Simulation summary

When a Ga atom (bonded to 4 O; 3.33 Å from the defect) at an O vacancy holding two H (charge 0; as two H on metals; the missing O was bonded to 1 Ga and 3 Zn; nearest metals Zn at 1.7 Å, Zn at 1.9 Å, Zn at 2.5 Å, Ga at 3.1 Å and In at 3.4 Å) in InGaZnO4 in the amorphous phase is calculated with r²SCAN (remark: such values missed their lab check; a learned potential made the glass; the sign means little, as η is near 1), the ⁷¹Ga NMR quadrupolar coupling parameter C_Q is -8.7 MHz and the EFG asymmetry parameter η is 0.96. When the reaction [C4H10O3P]* + Ru(chd)(CO)3 → [C4H10O3P]Ru(chd)(CO)2* + CO (Ru(chd)(CO)3 = tricarbonyl(1,3-cyclohexadiene)ruthenium) at a full inhibitor layer of butylphosphonic acid (bound by BuPO3H2 + OH* → PC4H10O3* + H2O; 3.4 per nm²), less one molecule per cell, on amorphous SiO2 with 4.1×10¹⁴ OH/cm² (1.45 nm² cell, gas at 10 Pa) is calculated with transition-state theory on optB88-vdW//r²SCAN+rVV10 (remark: not checked against measurements; no saddle was found; one patch of a glass that a learned potential made; the products lie above the transition state; the slab has a lower form; with estimated vibrations), the log10 of the reactive sticking coefficient at 250 °C is -8.0.